YCN2F (Cmcm)
functional: DFT-LDA
hole mass (harmonic mean over directions): 0.835 m_e
shear modulus (Hill average): 59.02 GPa
Young's modulus (Hill average): 148.9 GPa
Poisson's ratio (Hill average): 0.262
longitudinal speed of sound in a polycrystal: 6.391 km/s

Sn2SiGeO8 (I-4m2)
functional: DFT-LDA
hole mass (harmonic mean over directions): 2.501 m_e
shear modulus (Hill average): 78.15 GPa
Young's modulus (Hill average): 207.7 GPa
elastic constant C11: 354.6 GPa
elastic constant C12: 69.59 GPa

KLaSi<sub>2</sub>O<sub>6</sub> (Fm-3m)
functional: DFT (r2SCAN)
remark: doubtful
hole mass (harmonic mean over directions): 1.000 m_e

KZn2AlS4 (I-42m)
functional: r²SCAN+D3(BJ)+SOC
remark: doubtful
hole mass (harmonic mean over directions): 2.296 m_e

ScAsO<sub>3</sub> (R3m)
functional: SCAN
hole mass (harmonic mean over directions): 1.844 m_e

KRbCaZn<sub>2</sub>Se<sub>4</sub> (Cm)
functional: TASK
remark: doubtful
hole mass (harmonic mean over directions): 0.899 m_e

CsFeF<sub>6</sub> (R-3m)
functional: hybrid DFT (HSE06)
hole mass (harmonic mean over directions): 6.015 m_e

ruthenium tetraphosphide (C222<sub>1</sub>)
functional: DFT (PBEsol)
hole mass (harmonic mean over directions): 0.353 m_e
shear modulus (Hill average): 111.0 GPa
Young's modulus (Hill average): 271.6 GPa
Poisson's ratio (Hill average): 0.224
longitudinal speed of sound in a polycrystal: 7.976 km/s

LiCu2VS4 (P-42m)
functional: DFT (PBEsol)
remark: doubtful
hole mass (harmonic mean over directions): 0.814 m_e

K2YO6I (Fm-3m)
functional: DFT (r2SCAN)
remark: doubtful
hole mass (harmonic mean over directions): 1.825 m_e

La<sub>2</sub>YC<sub>3</sub>O<sub>9</sub>F<sub>3</sub> (Amm2)
functional: DFT (PBEsol)
remark: doubtful
hole mass (harmonic mean over directions): 2.385 m_e

Pd<sub>3</sub>Nb<sub>2</sub>O<sub>8</sub> (P-1)
functional: DFT (r2SCAN)
remark: doubtful
hole mass (harmonic mean over directions): 1.605 m_e

Cd<sub>4</sub>ZnS<sub>5</sub> (I-4m2)
functional: DFT-LDA
hole mass (harmonic mean over directions): 0.279 m_e

RbNaSc<sub>2</sub>S<sub>4</sub> (P-6m2)
functional: DFT (r2SCAN)
hole mass (harmonic mean over directions): 0.587 m_e

MgHgZnS<sub>3</sub> (P3m1)
functional: DFT-LDA
hole mass (harmonic mean over directions): 0.350 m_e

Cs<sub>2</sub>Na<sub>2</sub>HgAs<sub>2</sub> (R-3m)
functional: DFT (r2SCAN)
remark: doubtful
hole mass (harmonic mean over directions): 1.528 m_e

Ba<sub>2</sub>PbSiSe<sub>6</sub> (C2)
functional: HSEsol
hole mass (harmonic mean over directions): 0.864 m_e

Ac4Se3SCl4 (P-43m)
functional: DFT (PBEsol)
remark: doubtful
hole mass (harmonic mean over directions): 1.050 m_e

In<sub>2</sub>Ga<sub>3</sub>P<sub>3</sub>S<sub>3</sub> (Pmm2)
functional: AM05
hole mass (harmonic mean over directions): 0.890 m_e

K2AlGaS4 (C2)
functional: DFT (PBEsol)
hole mass (harmonic mean over directions): 1.589 m_e
shear modulus (Hill average): 9.71 GPa
Young's modulus (Hill average): 24.60 GPa
highest zone-centre vibration of the computed cell: 465.9 cm⁻¹
energy of mixing from KAlS2 and KGaS2 in the C2/c structure: 1.914 meV/atom
Poisson's ratio (Hill average): 0.266

PbZnS2 (R-3m)
functional: DFT (r2SCAN)
hole mass (harmonic mean over directions): 0.341 m_e

CuInSSe (Cc)
functional: DFT (r2SCAN)
remark: doubtful: the gap is so narrow that the bands may be inverted
hole mass (harmonic mean over directions): 0.180 m_e

Ba<sub>3</sub>La<sub>3</sub>YO<sub>9</sub> (R3)
functional: MGGAC
hole mass (harmonic mean over directions): 1.580 m_e

K<sub>3</sub>AlP<sub>2</sub> (Ibam)
functional: DFT (PBEsol)
hole mass (harmonic mean over directions): 1.035 m_e
shear modulus (Hill average): 13.45 GPa
Young's modulus (Hill average): 33.68 GPa
Poisson's ratio (Hill average): 0.253
longitudinal speed of sound in a polycrystal: 4.493 km/s

Ga2AlNP2 (I-4m2)
functional: rSCAN
hole mass (harmonic mean over directions): 0.297 m_e

YAl3O6 (R-3)
functional: DFT (r2SCAN)
hole mass (harmonic mean over directions): 1.393 m_e
highest zone-centre vibration of the computed cell: 723.4 cm⁻¹

Cs<sub>4</sub>AuAgAs<sub>2</sub> (C2/m)
functional: DFT (PBEsol)
hole mass (harmonic mean over directions): 0.907 m_e
shear modulus (Hill average): 6.80 GPa
Young's modulus (Hill average): 18.16 GPa
Poisson's ratio (Hill average): 0.335
longitudinal speed of sound in a polycrystal: 2.161 km/s

MgSiAsP (I212121)
functional: WC
hole mass (harmonic mean over directions): 0.282 m_e

MgZn<sub>4</sub>S<sub>4</sub>Se (R3m)
functional: DFT-LDA
hole mass (harmonic mean over directions): 0.406 m_e

CsKScBiSe<sub>4</sub> (P2/m)
functional: WC
hole mass (harmonic mean over directions): 0.744 m_e

Li2MgGeSe2S2 (C2)
functional: DFT (r2SCAN)
remark: doubtful
hole mass (harmonic mean over directions): 0.758 m_e

Cs2SnCl4I2 (I4/mmm)
functional: DFT-LDA
hole mass (harmonic mean over directions): 0.928 m_e